Simulation summary

Within r²SCAN+rVV10, the reaction Si-CH3 + H2S → Si-SH + CH4 of one molecule with one Si-CH3 bond in hydrogenated amorphous silicon carbon nitride (SiCN:H) with 39 at.% H (model composition Si36N22C28H54) (one representative 1.85 Å bond forming angles of 110°, 111° and 111° at C, with 1 H, 2 N and 1 C substituents on the attacked Si and 3 H and 1 Si on the leaving C) (remark: not checked against measurements; the glass is a bond-switching model) is found to have an E(pre-reaction complex) − E(empty glass) − E(free molecule) of -0.46 eV.

Within r²SCAN+rVV10, the reaction Si-CH3 + H2O → Si-OH + CH4 of one molecule with one Si-CH3 bond in porous organosilicate glass (SiCOH) with two methyl groups to three Si (modelled as Si27C18O45H54) (at one 1.83 Å bond picked for a low transition state, with the attacked Si bonded to 3 O and 1 C, and the leaving C to 3 H and 1 Si at angles of 110°, 110° and 112° to the bond) (remark: not checked against measurements; the glass is a bond-switching model) is found to have an E(pre-reaction complex) − E(empty glass) − E(free molecule) of -0.37 eV.

Within rev-vdW-DF2 on r²SCAN+rVV10 geometries, the reaction Si-H + HCl → Si-Cl + H2 of one molecule with one Si-H bond in amorphous hydrogenated silicon carbide (a-SiC:H) containing 42 at.% hydrogen (Si40C44H60 model) (for one representative 1.48 Å bond, attacked Si with Si–H 1.48 Å and Si–C 1.85, 1.87 and 1.89 Å, leaving H bonded to 1 Si) (remark: not checked against measurements; the glass is a bond-switching model) is found to have an E(pre-reaction complex) − E(empty glass) − E(free molecule) of 0.11 eV.

The reaction P=O + H2O → P(OH)-OH of one molecule with one P=O bond in borophosphosilicate glass (Si28B6P4O75, B:P:Si = 3:2:14) (single site picked for low TS energy, d(P=O) = 1.46 Å, attacked P coordination 4 O, double-bond O coordination 1 P) was studied in PBE0-D3(BJ) on r²SCAN+rVV10 geometries (remark: not checked against measurements; the glass is a bond-switching model), where its E(pre-reaction complex) − E(empty glass) − E(free molecule) equals -0.07 eV.